Calculated properties

orthorhombic GaInPAs (space group I2_12_12_1, No. 24) | HSEsol (remark: doubtful: it includes the strain energy of another functional's geometry) | mixing energy relative to In2PAs and Ga2PAs in the P-4m2 structure: 8.429 meV atom⁻¹